Calculated properties

compound, system, method, remark, out-of-plane electric field in the film (negative when opposite to the polarization) [MV/cm]
"metal–ferroelectric–metal stack (P4mm PbTiO3 (001) film, TiN (001) electrodes, short-circuited)", "16 cation planes thick, ending in TiO2 below and PbO above, rock-salt TiN strained to fit the film, abrupt single-domain model, polarized toward the top interface", TASK on r2SCAN+rVV10 geometries, "not checked against measurements; the electrode is strained by up to 8.1%; sensitive to the k-mesh; carriers spilled into the film in r2SCAN+rVV10, so barriers and fields reflect a pinned band edge, not the interface", -0.5